Calculated properties

compound; system; method; remark; infrared intensity per cell for polarization perpendicular to the surface [km/mol]
hydroxylated α-cristobalite SiO2(101) (single silanols, 4.9 OH/nm²); band of the antisymmetric O-C stretch of CH bonded to two O (one mode per cell) at the reacting site after the step O-HfCl3* + HCOOH → O-HfCl2(O2CH)* + HCl (earlier: HfCl4 binds at O-H and loses Cl as HCl), 1.6 nm² supercell; r²SCAN+rVV10; "not checked against measurements; the product may have lower forms"; 77
OH/Si(111) at 1 ML coverage (one OH atop each surface Si); "band of the bend of OH bonded to Si (mixed with the Si-O stretch of OH bonded to Si; motion of the slab's own bonds; 5 modes per cell) at the reacting site after the step O-H* + HfCl4 → O-HfCl3* + HCl, 1.2 nm² supercell"; r²SCAN+rVV10; "not checked against measurements; an idealized termination; the product may have lower forms"; 47